First-principles data

Crystal; Symmetry; Functional; Result
CsSmS2; P63/mmc; r²SCAN+rVV10; mean electron effective mass 0.52 electron masses
V6NiRh5; Immm; DFT-r2SCAN; "mean Bader charge (V) 1.01 e; mean Bader charge (Ni) -0.64 e; mean Bader charge (Rh) -1.08 e"